First-principles data

According to LDA, GeLu [Cmcm] (in the YGe lattice) has a density of states within about 0.2 eV of the Fermi level of 0.465 states/eV per atom and a mean Fermi velocity of 4.996 10⁵ m/s.
According to LDA, CoGe2Zr [P4/nmm] has a density of states within about 0.2 eV of the Fermi level of 0.547 states/eV per atom.
At the r2SCAN level, Nb [Im-3m] (+5.4% shear deformation between [110] and [001]) shows a density of states within about 0.2 eV of the Fermi level of 1.470 states/eV per atom and a mean Fermi velocity of 5.724 10⁵ m/s.
According to PBEsol, MoPd5 [Cmmm] has a density of states within about 0.2 eV of the Fermi level of 0.887 states/eV per atom.